According to r²SCAN, Pd₂SbSnSr (P4/nmm) has a shortest Pd–Sb bond length of 2.65 Å, a shortest Pd–Sn bond length of 2.71 Å and a shortest Sr–Sb bond length of 3.48 Å. According to r²SCAN, Co₃NiV₂ (Cmmm) has a shortest V–Co bond length of 2.41 Å and a shortest Co–Ni bond length of 2.47 Å. At the r²SCAN level, Co₃FeSe₄ (Cm) shows a shortest Co–Se bond length of 2.37 Å and a shortest Fe–Se bond length of 2.40 Å. At the r2SCAN+rVV10 level, C₁₀H₁₀N₄O₆Zn (P2₁/c) shows a shortest O–H bond length of 0.98 Å, a shortest C–H bond length of 1.08 Å, a shortest C–O bond length of 1.24 Å, a shortest N–N distance of 1.32 Å, a shortest C–N bond length of 1.33 Å and a shortest Zn–N bond length of 2.06 Å. According to r2SCAN+rVV10, At₄Rb₃Tl (I4/mmm) has a shortest Tl–At bond length of 3.58 Å and a shortest Rb–At bond length of 3.68 Å. According to r2SCAN+rVV10, AgBF₄I (C2/m) has a shortest B–F bond length of 1.37 Å, a shortest Ag–F bond length of 2.37 Å and a shortest Ag–I bond length of 2.82 Å. According to r²SCAN, AuPd₁₄Zn (Amm2) has a shortest Pd–Pd distance of 2.73 Å, a shortest Pd–Zn bond length of 2.74 Å and a shortest Pd–Au bond length of 2.75 Å. According to r²SCAN, B₆FeMg₂ (Pbam) has a shortest B–B distance of 1.68 Å, a shortest Fe–B bond length of 2.18 Å and a shortest Mg–B bond length of 2.39 Å.